Computed values

HSE06 with spin–orbit coupling run on cubic Y3ScO6 (Ia-3), electrons finished: Seebeck coefficient at 300 K (doping 1e+18 per cm³) = -435 μV/K, Seebeck coefficient at 300 K (doping 1e+19 per cm³) = -242 μV/K, Seebeck coefficient at 300 K (doping 1e+20 per cm³) = -86 μV/K, Seebeck coefficient at 300 K (doping 1e+21 per cm³) = -24 μV/K
r²SCAN with spin–orbit coupling run on monoclinic SrAlSiN3 (P21), electrons finished: Seebeck coefficient at 300 K (doping 1e+18 per cm³) = -569 μV/K, Seebeck coefficient at 300 K (doping 1e+19 per cm³) = -375 μV/K, Seebeck coefficient at 300 K (doping 1e+20 per cm³) = -209 μV/K, Seebeck coefficient at 300 K (doping 1e+21 per cm³) = -91 μV/K
r²SCAN with spin–orbit coupling run on VBO4 (I-4), electrons (remark: The electrons are so heavy that they may hop rather than move in bands, which the calculation assumes) finished: Seebeck coefficient at 300 K (doping 1e+18 per cm³) = -756 μV/K, Seebeck coefficient at 300 K (doping 1e+19 per cm³) = -559 μV/K, Seebeck coefficient at 300 K (doping 1e+20 per cm³) = -367 μV/K, Seebeck coefficient at 300 K (doping 1e+21 per cm³) = -204 μV/K
HSE06 with spin–orbit coupling run on tetragonal Zr3Ni4Bi2Sb2 (I-42m), electrons finished: Seebeck coefficient at 300 K (doping 1e+18 per cm³) = -503 μV/K, Seebeck coefficient at 300 K (doping 1e+19 per cm³) = -312 μV/K, Seebeck coefficient at 300 K (doping 1e+20 per cm³) = -145 μV/K, Seebeck coefficient at 300 K (doping 1e+21 per cm³) = -50 μV/K
HSE06 with spin–orbit coupling run on hexagonal cadmium telluride (P6422), holes finished: Seebeck coefficient at 300 K (doping 1e+18 per cm³) = 479 μV/K, Seebeck coefficient at 300 K (doping 1e+19 per cm³) = 284 μV/K, Seebeck coefficient at 300 K (doping 1e+20 per cm³) = 103 μV/K, Seebeck coefficient at 300 K (doping 1e+21 per cm³) = 18 μV/K
HSE06 with spin–orbit coupling run on monoclinic Ag2CdSnS4 (Pm), electrons finished: Seebeck coefficient at 300 K (doping 1e+18 per cm³) = -254 μV/K, Seebeck coefficient at 300 K (doping 1e+19 per cm³) = -100 μV/K, Seebeck coefficient at 300 K (doping 1e+20 per cm³) = -33 μV/K
HSE06 with spin–orbit coupling run on orthorhombic silver sulfate, electrons finished: Seebeck coefficient at 300 K (doping 1e+18 per cm³) = -399 μV/K, Seebeck coefficient at 300 K (doping 1e+19 per cm³) = -209 μV/K, Seebeck coefficient at 300 K (doping 1e+20 per cm³) = -66 μV/K
r²SCAN with spin–orbit coupling run on cubic Pt3Bi2S2 (I213), electrons (remark: The undoped crystal's own electrons and holes change the coefficient by 10 μV/K or more up to 10²¹ per cm³ at 300 K, up to 10²¹ at 600 K and up to 10²¹ at 900 K, and the second set's often at heavier doping and lower temperature too. Those values hang on the overlap, and on giving electrons and holes the same relaxation time. r2SCAN can close a real gap) finished: Seebeck coefficient at 300 K (doping 1e+18 per cm³) = -11 μV/K, Seebeck coefficient at 300 K (doping 1e+19 per cm³) = -11 μV/K, Seebeck coefficient at 300 K (doping 1e+20 per cm³) = -11 μV/K, Seebeck coefficient at 300 K (doping 1e+21 per cm³) = -6 μV/K